Simulation summary

formula  symmetry  system  theory  remark  result
BaAuGa  #198  -  PBEsol + SOC  -  ωp 1.7 eV; ⟨v_F²⟩^(1/2) 0.35 ×10⁶ m/s; spin-summed density of states at the Fermi energy 0.24 per eV per atom; electron-phonon interaction constant λel-ph 0.20; electron-phonon coupling parameter for transport 0.20; phonon energy ħω where cumulative λtr(ω) reaches λtr/2 8.5 meV
AsSe2  #5  -  r2SCAN and r2SCAN+rVV10  -  refractive index with the optical electric field at polar angle 1° from the z-axis and azimuthal angle 0° from the x-axis 2.629; refractive index for polarisation parallel to the b-axis 3.274; n (E ∥ a) 3.539
BaPdSi  #198  -  DFT-r2SCAN  -  highest phonon frequency ω_max 321 cm^-1; mean phonon frequency 156 cm^-1; Debye temperature from the mean phonon frequency 299 K; largest phonon band gap 83 cm^-1; zero-point vibrational energy (ZPVE) 29.0 meV atom⁻¹; constant-volume specific heat (Cv, 298 K) 0.259 J g⁻¹ K⁻¹
terbium oxide chloride (TbOCl)  #129  -  DFT-r2SCAN  -  average phonon frequency of the Tb atoms 134 cm^-1; average phonon frequency of the O atoms 449 cm^-1; average phonon frequency of the Cl atoms 168 cm^-1
LaYO2Se  #11  -  DFT-r2SCAN  -  highest phonon frequency ω_max 567 cm^-1; frequency of the uppermost LO branch as q → 0 556 cm^-1; mean phonon frequency 246 cm^-1; Debye temperature from the mean phonon frequency 472 K; largest phonon band gap 38 cm^-1; zero-point vibrational energy (ZPVE) 45.8 meV atom⁻¹
Cs3Fe2S4  Pnma  at 300 K  r2SCAN+rVV10  -  cubic anharmonic force as a percentage of the harmonic force at classical thermal displacements 24; percentage share of four-phonon interactions in the scattering of heat-conducting phonons 12; coherence contribution to lattice thermal conductivity in percent 24
anorthite (CaAl2Si2O8)  P-1  electrons  HSE06 + SOC  -  S (300 K, doping 1e+18 cm⁻³) -396 μV K⁻¹; S (300 K, doping 1e+19 cm⁻³) -206 μV K⁻¹; S (300 K, doping 1e+20 cm⁻³) -64 μV K⁻¹
Sr2ZnP2  #36  positive charge carriers (holes)  HSE06 + SOC  -  S (300 K, doping 1e+18 cm⁻³) 422 μV K⁻¹; S (300 K, doping 1e+19 cm⁻³) 232 μV K⁻¹; S (300 K, doping 1e+20 cm⁻³) 93 μV K⁻¹; S (300 K, doping 1e+21 cm⁻³) 43 μV K⁻¹
defect chalcopyrite zinc gallium sulfide  -  electrons as charge carriers  r2SCAN + SOC  -  S (600 K, doping 1e+18 cm⁻³) -409 μV K⁻¹; S (600 K, doping 1e+19 cm⁻³) -219 μV K⁻¹; S (600 K, doping 1e+20 cm⁻³) -82 μV K⁻¹
Sc4Co7Ge6  #229  -  DFT-r2SCAN  -  ZPE-induced relative change in equilibrium volume 0.54 % of volume; mean atomic volume Vat (T = 300 K) 14.16 Å³/atom; theoretical density at a temperature of 300 K 7.09 g cm⁻³; static-lattice bulk modulus 140 GPa; bulk modulus at 0 K 137 GPa; bulk modulus at room temperature 132 GPa
Zr3O3N2  Cmc21  -  DFT-r2SCAN  -  C11 290 GPa; C12 150 GPa; C13 120 GPa; C22 330 GPa; C23 103 GPa; C33 294 GPa
Cu3NiF6  #2  -  r2SCAN+U  without LO-TO splitting  maximum zone-center phonon frequency (no LO-TO splitting) 508 cm^-1
La5AgS8  #82  -  DFT-r2SCAN  -  n (E ⊥ c) 2.719; refractive index for polarisation parallel to the c-axis 2.701
Cr4OF11  C2  at 600 K  r2SCAN+U  -  κL 6.5 W m-1 K-1; lattice contribution to thermal conductivity in the isotopically pure limit 6.5 W m-1 K-1; lattice thermal conductivity at a grain size of 100 nm 5.4 W m-1 K-1; phonon thermal diffusivity Dph 1.9 mm²/s; constant-volume heat capacity 3.39 MJ/(m³ K); anharmonic phonon linewidth as a percentage of phonon frequency (weighted by heat capacity) 3.4
cubic titanium disulphide  -  positive charge carriers (holes)  r2SCAN + SOC  The undoped crystal's own electrons and holes change the coefficient by 10 μV/K or more up to 10¹⁹ per cm³ at 300 K, up to 10²⁰ at 600 K and up to 10²⁰ at 900 K, and the second set's often at heavier doping and lower temperature too. Those values, of which some even have their sign reversed, hang on the gap, and on giving electrons and holes the same relaxation time. r2SCAN usually makes a gap too narrow. HSE06 gives these bands a gap of 0.23 eV  maximum PF/τ at room temperature 11 ×10¹⁰ W/(m K² s); maximum PF/τ at 600 K 34 ×10¹⁰ W/(m K² s); maximum PF/τ at 900 K 57 ×10¹⁰ W/(m K² s)
MnInCr4Se8  F-43m  -  DFT-r2SCAN  -  vibrational Helmholtz energy A_vib at 50 K 30 meV atom⁻¹; vibrational Helmholtz energy A_vib at 100 K 26 meV atom⁻¹; vibrational Helmholtz energy A_vib at 200 K 7 meV atom⁻¹; vibrational Helmholtz energy A_vib at 298 K -23 meV atom⁻¹; vibrational Helmholtz energy A_vib at 600 K -159 meV atom⁻¹; vibrational Helmholtz energy A_vib at 1000 K -398 meV atom⁻¹